gas-phase dissociation isoprene → CH3C(CH2)CCH2 + H, parent molecule: 2-methyl-1,3-butadiene | PBE0-D3(BJ)//ωB97X-D3(BJ) (remark: not checked against measurements) | D_0 4.07 eV
amorphous Al2O3 with 7.2 OH per nm², reaction Mo(CO)6 → Mo(CO)5* + CO at a full inhibitor layer of (dimethylamino)dimethyl(octyl)silane (bound by SiMe2(nOct)(NMe2) + H* → SiC10H23* + C2H7N; 2.7 per nm²), less one molecule per cell,, 1.11 nm² cell, gas at 10 Pa | transition-state theory on optB88-vdW//r2SCAN+rVV10 (remark: not checked against measurements; an unconfirmed saddle; one patch of a glass that a learned potential made; the separated products may be too high; the slab has a lower form; with estimated vibrations) | log10(r_net / s⁻¹) per site at 150 °C, competing reactions neglected -13.8 | log10(r_net / s⁻¹) per site at 250 °C, competing reactions neglected -11.3 | log10(r_net / s⁻¹) per site at 350 °C, competing reactions neglected -9.5
wurtzite AlN alloyed with Gd at 8.33% of the cation sites, (0001) film at +1% biaxial strain, one quasi-random Al44Gd4N48 cell, uniform polarization reversal through the layered hexagonal structure | DFT (r2SCAN) (remark: not checked against measurements) | polarization switching barrier 359.4 meV per formula unit | end-point energy difference of the switching path (final minus initial) at fixed dopant arrangement 0.7 meV per formula unit
excess hydrogen atom in a-WSi2, in one cell, at the most stable site, with nearby atoms W 1.84, W 1.92, Si 2.27 Å away | DFT (r2SCAN) (remark: a learned potential made the glass) | H Bader charge -0.36 e | approximate partial volume of H 2.3 Å^3 | maximum host-atom displacement (Si atom) 0.12 Å
Si4O5N2 glass, one CH4 molecule, at one cell's bottleneck, in a ring of 6 Si, 3 N and 3 O atoms, centred 1.97 Å from the nearest atom of the undisturbed glass, closest contact H to O 1.89 Å, at the transition state | r2SCAN+rVV10 (remark: a learned potential made the glass) | highest harmonic eigenfrequency of the guest with the glass immobilised 3460 1/cm | 2nd highest harmonic normal-mode frequency of the gas species with the glass network fixed 3380 1/cm | 3rd highest harmonic eigenfrequency of the guest with the glass immobilised 3180 1/cm | harmonic wavenumber ν̃ of the 4th highest guest mode in a rigid glass matrix 3030 1/cm | harmonic wavenumber ν̃ of the 5th highest guest mode in a rigid glass matrix 1590 1/cm | harmonic wavenumber ν̃ of the 6th highest guest mode in a rigid glass matrix 1570 1/cm
P on S's site in free-standing monolayer WSSe (Janus 2H) | rev-vdW-DF2 | favoured charge state q for EF in the middle of the gap -1 e
β-Ga2O3 in C2/m, O(i) center, charge -1, spin 1/2, about Ci symmetry, nucleus: Ga with 4 O at 1.83 to 1.91 Å, 4.58 Å from the atom with the most spin, mean of 2 alike | hybrid DFT (HSE06) (remark: this charge is never the stable one; the isotropic part lacks core polarization) | isotropic hf interaction constant a of ⁶⁹Ga -5.96 MHz | axial hyperfine coupling constant b of ⁶⁹Ga (with A∥ = a + 2b) 0.40 MHz
rutile TiO2 supercell (8 formula units) containing 1 oxygen vacancy and 2 Al substituting for Ti, lowest arrangement found, (110) film at -2% biaxial strain, space group Cm, the ideal rutile cell's axes a ≤ b | r2SCAN+rVV10 (remark: not checked against measurements; undoped rutile TiO2 comes out much too soft; includes local shifts around the defects) | mean polar displacement Δ_Ti along a 0.057 Å | mean Ti polar displacement along the b axis 0.057 Å | mean polar displacement Δ_Ti along c 0.034 Å | polarization estimated from nominal ionic charges 17.0 μC/cm2
clean Rh(111), Mg atom (bonded to 6 C, and to 3 Rh of the surface) of intact adsorbed MgCp2, coverage 1.01 per nm² | r2SCAN ΔSCF on r2SCAN+rVV10 geometries (remark: its lab check passed, but had no case like this; partly dissociated, with a bond stretched by over 18%; its calibration, in a metal, may not carry over; at best metastable, as a reacted form is lower) | Fermi-referenced Mg 2p3/2 XPS binding energy calibrated to a single measured peak 49.95 eV
cubic diamond (C), Ni(C) center, net spin 2 μB at charge 0 and 3 μB at charge -1 | HISS (remark: the spin is unsure; such values missed their lab check) | vertical emission energy for radiative electron capture at charge state 0 3.00 eV | vertical electron photoionization energy of the defect in charge state -1 3.44 eV | vertical emission energy for radiative hole capture at charge state -1 2.58 eV | vertical photoionization energy for hole emission from charge state 0 3.02 eV
half-Heusler MgPtSb in F-43m, r2SCAN structure | r2SCAN + Boltzmann transport with a constant mean free path (remark: not checked against measurements) | transverse Lorentz-force magnetoresistance Δρ/ρ (mean over three axes, B × MFP = 100 T nm) 0.85 % | transverse Lorentz-force magnetoresistance Δρ/ρ (mean over three axes, B × MFP = 1000 T nm) 21 % | relative resistivity change from orbital motion in a longitudinal magnetic field, averaged over three axes at Bℓ = 100 T nm 1.1 % | relative resistivity change from orbital motion in a longitudinal magnetic field, averaged over three axes at Bℓ = 1000 T nm 20 %
NH2/H-terminated AlN(10-10), with one NH2 per surface Al and one H per surface N, reaction N-H* + SiMe3(NMe2) → N-SiMe3* + HNMe2 (first ligand exchange), 0.93 nm² cell | RPBE//r2SCAN+rVV10 (remark: not checked against measurements) | reactant adsorption energy (negative if bound) 0.36 eV | energy of reaction between isolated reactants and isolated products 0.40 eV | E_rxn with the gaseous product still adsorbed, relative to the separated reactants 0.68 eV | desorption energy E_des (gaseous product) -0.28 eV
W(OH)Cl4* → WCl4* + OH* on Si-terminated tetragonal WSi2(112) | rev-vdW-DF2 (remark: the surface itself rearranges; a reactant or product has no intact minimum) | W-O bond length in the transition state (breaking bond) 3.16 Å | transition-state imaginary-mode wavenumber with immobile slab atoms, sign dropped 236 1/cm | q_Bader(ads) at the TS -1.74 e | ZPE correction to Ea,fwd -0.03 eV
(010) 180° DW in polar Pca21-phase Hf0.500Zr0.500O2, with the tetragonal pattern reversed and the polar layers in register, which is locally Pbca, one random arrangement of 168 sites | r2SCAN+rVV10 | average zirconium bond length within a domain 2.158 Å | average hafnium bond length within a domain 2.145 Å | average length of the bonds formed by Zr at the domain boundary 2.157 Å | average length of the bonds formed by Hf at the domain boundary 2.143 Å
amorphous In-Ga-Zn oxide (In:Ga:Zn = 5:1:6), O atom (neighbours Zn at 2.01 Å (which has 4 O), In at 2.14 Å (5 O), In at 2.23 Å (5 O), In at 2.32 Å (6 O)), defect-free, quenched sample 4 | HSE06 ΔSCF on r2SCAN geometries (remark: not checked against measurements; a learned potential made the glass) | O 1s BE shift vs. mean O BE of the defect-free film -0.22 eV
δ-ZnCl2(100), reaction Zn* + 2 Cl* + 2 HNMe2(g) → Zn vacancy + Zn(NMe2)2(g) + 2 HCl(g) at a top Zn atom (originally bonded to 4 Cl), 1.82 nm² cell | r2SCAN+rVV10 (remark: this method missed its lab check on which materials etch) | overall reaction energy per atom removed 5.14 eV
N2H4(ad) → NH2NH(ad) + H(ad) on EtCp/Ru(0001) (EtCp precoverage 1.3 × 10¹⁴ cm⁻²), 1.59 nm² cell | harmonic transition-state theory on r2SCAN+rVV10//rev-vdW-DF2 (remark: the same calculation in rev-vdW-DF2 missed its lab check on clean surfaces' barriers) | log10 of the forward rate constant in s⁻¹ at 200 °C 5.5 | log10 of the forward rate constant in s⁻¹ at 300 °C 6.9 | log10 of the forward rate constant in s⁻¹ at 400 °C 7.9 | log10(k_rev/s⁻¹) at 300 °C, per site at unit coverages -1.0
amorphous Si3N4 with NH2 and NH surface densities of 4.3 and 4.3 nm⁻², respectively, Cl atom (bonded to Si; Cl-Si 2.04 Å; one of 4 alike) of intact adsorbed Si2Cl6, coverage 0.86 per nm² | r2SCAN ΔSCF on r2SCAN+rVV10 geometries (remark: not checked against measurements; one small patch, and a learned potential made the glass; the surface is metastable, as it has a lower form) | Cl 2p3/2 core-level shift (CLS) from the line of Cl bound to Si in gas-phase Si2Cl6 -2.63 eV | initial-state component of the Cl 2p3/2 binding energy shift with respect to Cl bound to Si in gaseous Si2Cl6 -1.70 eV | Cl 2p3/2 BE shift due to final-state effects, referenced to Cl bound to Si in Si2Cl6 vapor -0.93 eV
bare Mo(110), reaction MoO2(acac)2 → MoO2(acac)2* (between the inhibitors; MoO2(acac)2 = bis(acetylacetonato)dioxomolybdenum) at a full inhibitor layer of bis(dimethylamino)dimethylsilane (bound by SiMe2(NMe2)2 → SiC6H17N2* + ½ H2; 2.0 per nm²), 1.54 nm² cell | r2SCAN+rVV10 (remark: not checked against measurements; the inhibitors move aside, over an unknown barrier) | adsorbed-product state energy with respect to the isolated reactants -2.06 eV
gas-phase dissociation SiCl3(NHtBu)⁺ → SiCl3 + NHtBu⁺ (rearranged) | ωB97M-V//ωB97X-D3(BJ) (remark: not checked against measurements) | ΔE of dissociation at 0 K 0.58 eV
gas-phase reaction Ti(NHEt)(NMe2)3 → TiH(NMe2)3 + HN=CHMe | PBE0-D3(BJ) (remark: not checked against measurements; the saddle lies below the separated products) | enthalpy of activation at 298 K (one step) 184.0 kJ mol⁻¹ | ΔS‡ (298 K, 1 bar), one step -24 J/(mol K)
gas-phase dissociative electron attachment e⁻ + TaMeCl3 → TaMeCl2 + Cl⁻ | CCSD(T)//ωB97X-D3(BJ) (remark: not checked against measurements; a ground state's spin is unsure) | thermodynamic energy threshold E_thr at 0 K 1.06 eV
dissociative (e,2e) ionization of gas-phase Ag(C2H4) to Ag⁺ and neutral C2H4 | CCSD(T)//ωB97X-D3(BJ) (remark: not checked against measurements) | thermodynamic energy threshold E_thr at 0 K 7.65 eV
wurtzite ZnO in P63mc, vacancy of Zn next to interstitial H, charge +1, spin 1, about Cs symmetry, nucleus: H with 1 O at 0.98 Å, part of the defect, 2.81 Å from the atom with the most spin | DD-PBE0 on HSE06 geometries | isotropic ¹H HFCC a_iso 0.10 MHz | axial component b of the ¹H hyperfine tensor (with A∥ = a + 2b) -1.40 MHz | spin density integrated over the atom's Voronoi cell 0.001 electrons
a-SiO2 surface, OH coverage 4.1 nm⁻², reaction O-H* + O-Hf(OMe)3* → (O)2Hf(OMe)2* + MeOH (later ligand exchange; following O-H* + Hf(OMe)4 → O-Hf(OMe)3* + MeOH; the grafted Hf is bonded to one O and two OH of the surface), 1.45 nm² cell | rev-vdW-DF2//r2SCAN+rVV10 (remark: r2SCAN+rVV10 missed its lab check on barriers; one patch of a glass that a learned potential made) | Ea 0.20 eV | reverse reaction barrier relative to the adsorbed product state 0.29 eV | energetic span δE, max(Ej − Ei) with state j after state i, desorption included 0.62 eV
bare (110) face of RuAl, surface Ru atom (bonded to H, 6 Al and 4 Ru; level with the adsorbate-free surface's top heavy atom; one of 2 alike) beside reacted H2S (split into S (on Al and Ru) and 2 × H (on Ru)), coverage 1.00 per nm² | RPBE ΔSCF on r2SCAN+rVV10 geometries (remark: its lab check passed, but had no case like this; its calibration, in a metal, may not carry over; other products may be lower) | Fermi-referenced Ru 3d5/2 XPS binding energy calibrated to a single measured peak 278.68 eV
2×1-reconstructed Si0.5Ge0.5(100) surface, one H per dimer atom, etch step (*Ge)(*GeH)(*Si)SiH + H2O(g) + H2O(g) → (*Ge)(*GeH)(*Si)Si(OH) + H2(g) + H2O(g) (H2O replacing H, with a second H2O as the proton's relay), at a site where one Si atom starts bonded to H at 1.49, Si at 2.36, Ge at 2.40, Ge at 2.45 Å, 1.22 nm² cell | ωB97M-V//r2SCAN+rVV10 (remark: not checked against measurements; one random arrangement of the alloy) | total binding energy of the two co-adsorbed molecules before reaction (negative if bound) -0.68 eV | E_rxn, isolated reactants to isolated products -0.55 eV | energy change from the separated reactants to the products as adsorbed, desorption not included -1.08 eV | energy required to desorb both product molecules into the gas phase 0.53 eV
gas-phase reaction YCp3(NHMe2) → YCp3 + HNMe2 | a collision-limit estimate on ωB97M-V//PBE0-D3(BJ) (remark: not checked against measurements) | upper-bound log10 k(p→∞) at 200 °C, with k in s⁻¹ 9.8 | upper-bound log10 k(p→∞) at 300 °C, with k in s⁻¹ 11.3 | upper-bound log10 k(p→∞) at 400 °C, with k in s⁻¹ 12.3
clean ruthenium (0001) versus OH-terminated amorphous SiO2 (4.1 OH/nm²), initial uptake of bis(acetylacetonato)dicarbonylruthenium after the inhibitor (dimethylamino)trimethylsilane (100 Pa; a full layer wherever it stays), precursor at 10 Pa | transition-state theory on r2SCAN+rVV10 (no better than guessing on published processes) (remark: this method missed its lab check on sticking probabilities; first steps on ideal surfaces, not a film's selectivity; one patch of a glass that a learned potential made; the limits are for a further step that takes 1 s or no time; the slab has a lower form; this approach missed its lab check on selectivity; uptake on Ru(0001) is rough; uptake on SiO2 is rough) | lower limit of log10 r_uptake(Ru(0001)) − log10 r_uptake(SiO2) at 150 °C 29.8 | lower limit of log10 r_uptake(Ru(0001)) − log10 r_uptake(SiO2) at 250 °C 24.1 | upper bound on log10 of the uptake-rate ratio, Ru(0001) to SiO2, at 150 °C 36.6 | upper bound on log10 of the uptake-rate ratio, Ru(0001) to SiO2, at 250 °C 28.1
HCl adsorbed on the clean Nb(110) surface, coverage 0.81 per nm², reacted: split into Cl (on Nb) and H (on Nb), 1 Cl-H bond opened | rev-vdW-DF2 (remark: the same calculation in r2SCAN+rVV10 missed its lab check; other products may be lower) | E_ads for reactive adsorption from the gas phase (negative if exothermic) -3.47 eV
OSG (SiCOH) with two methyl groups per three Si atoms (modeled as Si27C18O45H54), reaction Si-CH3 + HCl → Si-Cl + CH4 of one molecule with one Si-CH3 bond, at one 1.83 Å bond picked for a low transition state, with the attacked Si bonded to 3 O and 1 C, and the leaving C to 3 H and 1 Si at angles of 111°, 111° and 111° to the bond | PBE0-D3(BJ) on r2SCAN+rVV10 geometries (remark: barely checked against measurements; the glass is a bond-switching model; probably about 0.2 eV too low, to judge by coupled cluster on molecules) | ΔE‡ (relative to the separated gas molecule and glass) 1.47 eV | barrier height from the molecule's lowest-energy configuration adjacent to the bond 1.66 eV
single Rh atom on freestanding 1T-HfSe2 monolayer with one Se vacancy in the top Se layer, where it lands from above, in a periodic sheet of 47 atoms | r2SCAN+rVV10 (remark: the spin state depends on the k-mesh) | ε_HOMO relative to E_vac on the atom's side -5.88 eV | bottom empty electronic level, measured from the vacuum level on the side where the atom sits -5.85 eV